BaCaHfZrO6 in F-43m | r2SCAN | electron effective mass 0.52 m_e
tetragonal Sc2CH2 in I-4m2 | rSCAN | electron effective mass 1.87 m_e
trigonal CdZn2Mg3S3Se3 in P31m, -2.4% uniaxial strain along [0001] | PBE | electron effective mass 0.15 m_e
tetragonal ZnCd6S7 in I-4m2 | LDA | electron effective mass 0.11 m_e
rhombohedral ordered Ge1.5Sn1.5N4 in R-3m | PBE+D3(BJ) | electron effective mass 0.13 m_e
Bi2Te3 in R-3m, -0.75% biaxial strain in the (0001) plane | optB86b-vdW (remark: doubtful: the gap is so narrow that the bands may be inverted) | electron effective mass 0.08 m_e [experimental value: unstrained Bi2Te3 (tetradymite, R-3m): electron mass 0.58 m_e (density-of-states)]
Ba2HfZrO6 in Fm-3m, at 3 GPa | LAK | electron effective mass 0.53 m_e
orthorhombic AlAgLi2N2 in Pmn21 | WC | electron effective mass 0.31 m_e
Ba3Ti2SnO9 in P4/mmm | PBE | electron effective mass 0.67 m_e
monoclinic ordered In0.5Ga0.5N in Cm, -1.5% uniaxial strain along [010], other dimensions held | GLLB-SC | electron effective mass 0.11 m_e
orthorhombic AlSc2YN4 in Cmme | r2SCAN (remark: doubtful) | electron effective mass 0.28 m_e
hexagonal Ba2CsPCl2 in P-6m2 | PBEsol+D3(BJ) | electron effective mass 0.49 m_e
Zn2SSe in P3m1 | PBEsol | electron effective mass 0.13 m_e
rhombohedral InGaO3 in R32, +0.75% uniaxial strain along [0001] | PBEsol | electron effective mass 0.18 m_e
YGa2AlN4 in Pm | LDA | electron effective mass 0.22 m_e
tetragonal TiSi3O8 in P-4m2, on the lattice of GeSi3O8 | rSCAN (remark: doubtful) | electron effective mass 3.55 m_e